DFT results

HSE06 run on Rb2H2Te (C2/c) (remark: doubtful) finished: hole mass (harmonic mean over directions) = 3.201 m_e
PBEsol run on Li₅CuO₄ (C2/m) (remark: doubtful) finished: hole mass (harmonic mean over directions) = 3.173 m_e
PBEsol run on Sr₂MgSb₂ (Cmc2₁) finished: hole mass (harmonic mean over directions) = 0.326 m_e, shear modulus (Hill average) = 19.59 GPa, Young's modulus (Hill average) = 49.09 GPa, Poisson's ratio (Hill average) = 0.253, longitudinal speed of sound in a polycrystal = 3.652 km/s, transverse speed of sound in a polycrystal = 2.100 km/s
MVS run on Ca2V2O7 (C2/m) (remark: doubtful) finished: hole mass (harmonic mean over directions) = 3.190 m_e
PBEsol run on Zn3AsPO8 (P1) finished: hole mass (harmonic mean over directions) = 2.091 m_e, median energy of the optical transitions = 9.780 eV, energy of mixing from Zn3P2O8 and Zn3As2O8 in the P-1 structure = -2.307 meV/atom, shear modulus (Hill average) = 37.01 GPa, Young's modulus (Hill average) = 96.52 GPa, highest zone-centre vibration of the computed cell = 1075 cm⁻¹
r2SCAN+rVV10 run on silver chromium thiophosphate (P2/c), ultrathin sheet, 2 layers (remark: not the ground state; doubtful) finished: hole mass (harmonic mean over directions) = 5.157 m_e
LDA run on Be₃SeS₂ (C2/m) finished: hole mass (harmonic mean over directions) = 0.722 m_e, energy of mixing from BeSe and BeS in the P-3m1 structure = 2.171 meV/atom
r²SCAN run on scheelite-type YAsO4 (I41/a) (remark: doubtful) finished: hole mass (harmonic mean over directions) = 1.947 m_e
HSE06 run on Ba₅SrSO₅ (Cm) (remark: doubtful) finished: hole mass (harmonic mean over directions) = 1.225 m_e
LDA run on BaSrPbS₄ (P2₁/m) finished: hole mass (harmonic mean over directions) = 0.520 m_e
r2SCAN+D3(BJ) run on Zr₃S₅Te (P31m) finished: hole mass (harmonic mean over directions) = 0.714 m_e
PBEsol+D3(BJ) run on InAl₂P₂Sb (Imm2) finished: hole mass (harmonic mean over directions) = 0.300 m_e
r2SCAN+rVV10 run on ordered WS₀.₇₅Te₁.₂₅ (Cm) finished: hole mass (harmonic mean over directions) = 1.758 m_e
r²SCAN run on Tl4InBr5 (I4/m) finished: hole mass (harmonic mean over directions) = 0.510 m_e
r2SCAN+rVV10 run on La₂GeI₂ (P3̄m1), ultrathin sheet, 2 layers (remark: doubtful) finished: hole mass (harmonic mean over directions) = 0.411 m_e
HSE06 run on K₂LiRhF₆ (Fm3̄m) (remark: doubtful) finished: hole mass (harmonic mean over directions) = 4.957 m_e
PBEsol run on Tl₂MnBr₆ (Fm3̄m) (remark: doubtful) finished: hole mass (harmonic mean over directions) = 1.019 m_e
rev-vdW-DF2 run on Na₂SnGeF₄Br₂ (Pm) (remark: doubtful) finished: hole mass (harmonic mean over directions) = 1.635 m_e
EV93 run on Sr₂ZnO₂I₂ (I4/mmm), ultrathin sheet, 3 layers finished: hole mass (harmonic mean over directions) = 0.511 m_e
EV93 run on SnGeS₂Se₂ (P2₁/m), ultrathin sheet, 2 layers finished: hole mass (harmonic mean over directions) = 0.538 m_e
mBEEF run on HgGaTeI (P3m1) finished: hole mass (harmonic mean over directions) = 0.387 m_e
GLLB-SC run on Mg₂SnSiAs₄ (I4̄) finished: hole mass (harmonic mean over directions) = 0.368 m_e
r²SCAN run on AgInSeTe (Cc) finished: hole mass (harmonic mean over directions) = 0.147 m_e
EV93 run on ordered Sn₀.₂₅Si₀.₇₅O₂ (P3m1) (remark: doubtful) finished: hole mass (harmonic mean over directions) = 2.309 m_e
MS-B86bl run on Sb₂SnTe₅ (P1) (remark: doubtful) finished: hole mass (harmonic mean over directions) = 0.600 m_e
r²SCAN run on CsHgBiF6 (P312) (remark: doubtful) finished: hole mass (harmonic mean over directions) = 5.309 m_e
r2SCAN+rVV10 run on CrGaSe₃ (Cmc2₁) finished: hole mass (harmonic mean over directions) = 0.554 m_e, largest spin moment on one atom = 3.147 μB
r²SCAN run on Ba4Mg4As3PO2 (Amm2) finished: hole mass (harmonic mean over directions) = 0.508 m_e, energy of mixing from Ba2Mg2As2O and Ba2Mg2P2O in the I4/mmm structure = 1.836 meV/atom
LDA run on CoI₃ (C2/m), ultrathin sheet, 3 layers (remark: doubtful) finished: hole mass (harmonic mean over directions) = 5.063 m_e
PBEsol run on ordered InTe₀.₅S₀.₅ (Pmn2₁) finished: hole mass (harmonic mean over directions) = 0.428 m_e, shear modulus (Hill average) = 17.81 GPa, Young's modulus (Hill average) = 44.51 GPa, highest zone-centre vibration of the computed cell = 282.9 cm⁻¹, Poisson's ratio (Hill average) = 0.250, longitudinal speed of sound in a polycrystal = 3.006 km/s
N12 run on Fr3Ag3Sb2 (R-3m) finished: hole mass (harmonic mean over directions) = 0.649 m_e, shear modulus (Hill average) = 6.91 GPa, Young's modulus (Hill average) = 18.03 GPa, elastic constant C11 = 25.90 GPa, elastic constant C12 = 8.70 GPa, elastic constant C13 = 9.93 GPa
r2SCAN-L run on Ca₃PClIBr (Pmmm) finished: hole mass (harmonic mean over directions) = 0.437 m_e